We ran DFT-r2SCAN on HfTiGe2O8 (space group Cmmm) and found that its lattice constant a is 6.435 Å, its b lattice parameter is 6.541 Å, its unit-cell parameter c is 5.939 Å, its calculated density is 6.638 g/cm^3 and its ⟨dNN⟩ is 1.921 Å. When vanadium(II) selenide (space group P63/mmc, no. 194) is calculated with BLYP (remark: not the ground state), the magnetic moment per atom is 1.5 μB per atom. When In2Ga2S5Se (space group C2, no. 5) is calculated with DFT-HSE06, the heat of formation is -0.6 eV per atom. When WRh2Cu (space group Pmmm, no. 47) is calculated with SOGGA11, the heat of formation is -0.2 eV per atom. We ran AM05+SOC on GePb3SiC4Sn (space group P1) (remark: doubtful: it includes the strain energy of another functional's geometry) and found that its ΔE_mix vs. I-4 GeSi4C4Sn and I-4 GePb4C4Sn is 12.26 meV/atom. We ran B1WC on Mg4ZnSe5 (space group R3m, no. 160) and found that its theoretical band gap is 2.9 eV. We ran PBE0-1/3+SOC on RbBrF2 (space group P63/mmc, no. 194) (remark: without LO-TO splitting) and found that its maximum zone-center phonon frequency (no LO-TO splitting) is 520 cm⁻¹. When K4CdAs2 (space group R-3m, no. 166) (pressure: 6 GPa) is calculated with HSE06@PBE, the theoretical band gap is 1.7 eV. We ran DFT-PBEsol on CsRb2InBr4 (space group P2/m) (+2.4% uniaxial strain along [010]) and found that its volume per atom is 40 A^3/atom. We ran PBEsol+D3 on La2AuSi (space group Pmmm, no. 47) and found that its DOS within ~0.2 eV of EF is 0.700 states/eV per atom and its average vF is 3.684 10⁵ m/s. When SmNi2P2 (space group Fmmm, no. 69) (biaxially strained by +1% in the (001) plane) is calculated with DFT-HSE06, the theoretical band gap is 0.0 eV. We ran DFT-PBEsol on AgInSb (space group Ima2) and found that its volume per atom is 23 A^3/atom. When NaCl-type tin monophosphide is calculated with PET-OMAD-S (machine-learned potential) (remark: without LO-TO splitting), the maximum zone-center phonon frequency (no LO-TO splitting) is 137 cm⁻¹. We ran SOGGA on Ti2B (space group R-3m) and found that its heat of formation is -0.3 eV per atom. When AuCu2PS4 (space group I-42m, no. 121) is calculated with DFT-PBEsol, the bulk elastic modulus is 91 GPa. We ran DFT-PBEsol on Ba3SiSe2S2O (space group Cm) and found that its low-frequency dielectric constant is 13. We ran DFT-r2SCAN on Rb2PoCl6 (space group Fm-3m, no. 225) (remark: without LO-TO splitting) and found that its maximum zone-center phonon frequency (no LO-TO splitting) is 295 cm⁻¹. We ran DFT-PBEsol on tetragonal WO3 (space group P4/ncc) (-2% biaxial strain in the (001) plane) and found that its highest Gamma-point phonon wavenumber of the calculated cell is 1062 cm⁻¹, its E_strain is 5.194 meV/atom and its mean in-plane stress (negative in compression) is -3.353 GPa. When ZrOsSn (space group P-62m) is calculated with BEEF-vdW, the volume per atom is 20 A^3/atom. We ran DFT (LDA) on Pb2SnSTe2 (space group P3m1, no. 156) (biaxially strained by -1.6% in the (0001) plane) and found that its E_strain is 3.675 meV/atom and its mean in-plane stress (negative in compression) is -1.226 GPa. We ran DFT-PBEsol on MgZnPb2As4 (space group I-4, no. 82) (uniaxial strain ∥ [100]: -1.2%) and found that its lowest optical phonon frequency at Γ (imaginary shown as negative) is 42.41 cm⁻¹. When Au3Pt (space group I4/mmm, no. 139) is calculated with PET-MAD-S 1.6 (machine-learned potential), the heat of formation is 0.0 eV per atom. We ran DFT-PBEsol on HfAu2In (space group P4/mmm, no. 123) and found that its heat of formation is -0.4 eV per atom. When Hf2ZrS3Se3 (space group P3m1, no. 156) (pressure: 1 GPa) is calculated with MACE-MPA-0+D3(BJ) (machine-learned potential), the volume per atom is 22 A^3/atom. When ZrGaSi (space group P-6m2, no. 187) is calculated with DFT (LDA), the heat of formation is -0.4 eV per atom. We ran DFT-HSE06 on YMoO4 (space group C2/c, no. 15) and found that its magnetic moment per atom is 0.2 μB per atom. When RbK4CuO2Se (space group P4/mmm, no. 123) is calculated with DD-r2SCANH, the theoretical band gap is 4.1 eV. We ran DFT-PBEsol on BaSrCa2P2O (space group I4mm, no. 107) (remark: without LO-TO splitting) and found that its maximum zone-center phonon frequency (no LO-TO splitting) is 384 cm⁻¹. When Ca2AgAuP2 (space group C2/m, no. 12) is calculated with optB88-vdW (remark: doubtful: it includes the strain energy of another functional's geometry), the heat of formation is -0.9 eV per atom. When Zn6InSn (space group P-6m2) is calculated with DFT-r2SCAN, the volume per atom is 18 A^3/atom. When GaAl5PAs5 (space group P3m1, no. 156) is calculated with DFT-HSE06, the theoretical band gap is 2.1 eV. When A15 Nb3Pt (space group Pm-3n) is calculated with LAK, the DOS within ~0.4 eV of EF is 1.021 states/eV per atom.